According to r2SCAN+rVV10, from the Fermi surface, rhombohedral Na2N2F (R-3m, No. 166) has a directionally averaged Drude plasma energy of 2.33 eV.
At the r2SCAN, from the Fermi surface level, monoclinic Y5Ru (C2/m, No. 12) shows a directionally averaged Drude plasma energy of 1.85 eV.
At the r2SCAN+rVV10, from the Fermi surface level, orthorhombic RbHf2Se6 (Immm, No. 71) shows a directionally averaged Drude plasma energy of 4.41 eV.
At the r2SCAN, from the Fermi surface level, tetragonal Hf3Te (I-4, No. 82) shows a directionally averaged Drude plasma energy of 1.47 eV.
According to r2SCAN, from the Fermi surface, NbNiAs2 (Pnma) has a directionally averaged Drude plasma energy of 2.69 eV.
At the r2SCAN+rVV10, from the Fermi surface level, rhombohedral Na6GaGe2 (R-3m, No. 166) shows a directionally averaged Drude plasma energy of 2.95 eV.
According to r2SCAN+rVV10, from the Fermi surface, orthorhombic Ni4GaGe3 (Pmc2_1, No. 26) has a directionally averaged Drude plasma energy of 4.50 eV.
According to r2SCAN, from the Fermi surface, C14 WBe2 has a directionally averaged Drude plasma energy of 3.35 eV.
According to r2SCAN, from the Fermi surface, ScZr4Te8 (C2/m) has a directionally averaged Drude plasma energy of 2.31 eV.
At the r2SCAN, from the Fermi surface level, tetragonal ordered PdIn0.5Al0.5 (P4/mmm, No. 123) shows a directionally averaged Drude plasma energy of 7.41 eV.
At the r2SCAN, from the Fermi surface level, rhombohedral Li5ZnTl (R3m, No. 160) shows a directionally averaged Drude plasma energy of 6.03 eV.
At the r2SCAN, from the Fermi surface level, hexagonal ScFeGe (P-62m, No. 189) shows a directionally averaged Drude plasma energy of 0.603 eV.